First-principles data

[r2SCAN+rVV10] Tl3La2NdTe6 in C2/m: average Bader charge of Tl = 0.49 e, average Bader charge of La = 1.73 e, average Bader charge of Nd = 1.75 e, average Bader charge of Te = -1.11 e